Computed values

| Crystal | Symmetry | Case | Method | Remark | Result |
|---|---|---|---|---|---|
| Al₃Ni₂ | P3̄m1 | interstitial S diffusion, at rest S takes a site of Ni and pushes that atom out | r²SCAN | not checked against measurements; the lowest interstitial has a host atom off its site, which may take a high barrier to reach; in the undisturbed crystal it would dissolve less, bind to vacancies more strongly and perhaps move faster; reaching this path from the most stable site may cost more | diffusion barrier in the (001) plane without zero-point correction 0.81 eV; zero-point-corrected activation energy for migration in the (001) plane 0.79 eV |
| Al₃Nb | I4/mmm | interstitial Cl diffusion | RPBE on rescaled r2SCAN geometries | not checked against measurements | diffusion barrier in the (001) plane without zero-point correction 0.69 eV; diffusion barrier in the (001) plane with r2SCAN zero-point correction 0.68 eV |